{"compound": "PdNiCuIn2 intermetallic", "space_group": "P3m1, trigonal", "system": "neutral Cu-on-Pd antisite (Cu(Pd)) (next to 3 Cu, 5 In and 3 Ni), periodic cell with 30 atoms", "method": "HSE06", "N(E) within ~0.4 eV of EF [states/eV per atom]": 0.363}
{"compound": "Zn2In2S5", "space_group": "R3m", "method": "rVV10", "ΔHf [eV/atom]": -0.7}
{"compound": "6R-tantalum(IV) selenide", "space_group": "R3m, rhombohedral", "system": "substitutional S impurity at the Se site (S(Se)) (site 2 of 4), substituted fraction x = 1/16", "method": "HSE06+D3(BJ)", "N(E) within ~0.4 eV of EF [states/eV per atom]": 0.367}
{"compound": "Ge2Si", "space_group": "P21, monoclinic", "system": "neutral Li in an interstitial position (Li(i)), periodic cell with 24 atoms", "method": "r2SCAN", "theoretical E_gap (HOMO-LUMO) [eV]": 0.000}
{"compound": "Ge2OF4", "space_group": "Cc, monoclinic", "method": "r2SCAN", "theoretical largest gap near EF [eV]": 4.347, "theoretical E_gap (HOMO-LUMO) [eV]": 4.347}
{"compound": "cobalt nickel germanide (CoNiGe4)", "space_group": "Fmmm, orthorhombic", "system": "neutral Ge self-interstitial (Ge(i)), periodic cell with 24 atoms", "method": "r2SCAN", "remark": "doubtful: the result may have an error that comes from the set-up or the analysis", "maximum displacement of a host atom from its unrelaxed position [Å]": 2.207}
{"compound": "Cu2HgGeS3Te (010)", "space_group": "Cm, monoclinic", "system": "4.0 Å thick film", "method": "rev-vdW-DF2", "electron affinity χ [eV]": 4.6}
{"compound": "InGa5Sb3Bi2As", "space_group": "Pmm2, orthorhombic", "method": "r2SCAN", "ΔHf [eV/atom]": -0.2}